With r2SCAN+rVV10, we obtain for polar Pca2₁ Hf0.5Zr0.5O2 containing Ga on 6.25% of cation sites together with compensating O-site vacancies on 1.56% of O sites ((111) film, +2% biaxial strain, one Hf15Zr15Ga2O63 SQS) a volume per cation site of 34.02 Å³, a mean polar displacement of the anions from their fluorite sites of 0.230 Å and a mean in-plane stress (positive if tensile) of 5.2 GPa.
With r2SCAN+rVV10, we obtain for ZrO2 in the tetragonal P42/nmc phase with 6.25% lanthanum and 3.12% tungsten substitution on the cation sublattice (zero pressure, one Zr29La2WO64 SQS) a volume per cation site of 34.33 Å³.
With r2SCAN+rVV10, we obtain for zinc blende AlN doped with Ge on 6.25% of cation sites, charge-compensated by cation vacancies on 2.08% of cation sites (zero pressure, one Al44Ge3N48 SQS) a volume per cation site of 20.88 Å³.
With r2SCAN+rVV10, we obtain for Ce-doped antipolar orthorhombic Pbca Hf0.5Zr0.5O2 with 25% of the cation sites occupied by Ce (zero pressure, one Hf12Zr12Ce8O64 SQS) a volume per cation site of 35.29 Å³.
Calculations on wurtzite AlN alloyed with Sr and Ti at 25% and 25% of the cation sites, respectively (zero pressure, one Al24Sr12Ti12N48 SQS) with r2SCAN+rVV10 yield a volume per cation site of 25.78 Å³, a c/a ratio of 1.551 and a mean internal parameter u of 0.3917.
Calculations on Al-substituted polar orthorhombic ZrO2 with Al on 6.25% of cation sites, having compensating vacancies on 1.56% and uncompensated vacancies on 1.56% of its O sites (zero pressure, one Zr30Al2O62 SQS) with r2SCAN+rVV10 yield a volume per cation site of 33.41 Å³ and a mean polar displacement of the anions from their fluorite sites of 0.249 Å.
Calculations on Y-doped zinc-blende Al0.75Sc0.25N (2.08% of cations replaced) (zero pressure, one Al35Sc12YN48 SQS) with r2SCAN+rVV10 yield a volume per cation site of 22.91 Å³.
With r2SCAN+rVV10, we obtain for P21/c Hf0.5Zr0.5O2 with 6.25% of the cations replaced by Sc, charge-balanced by O vacancies at 1.56% site concentration (epitaxially strained to the (111) plane of the polar phase at 0% biaxial strain, in its own lowest-energy orientation, single Hf15Zr15Sc2O63 SQS) (remark: the monoclinic phase is strongly distorted) a volume per cation site of 35.16 Å³ and a mean in-plane stress (positive if tensile) of 3.2 GPa.